DFT results

Task: estimate the DFT (r2SCAN) result for HfSiTe (hafnium silicon telluride) (#129).
Answer: phonon-limited resistivity at 300 K 16.0 μΩ cm

Q: What does DD-r2SCANH with spin-orbit coupling give for KTlCl2 (#123)?
A: The calculated band gap is 4.18 eV.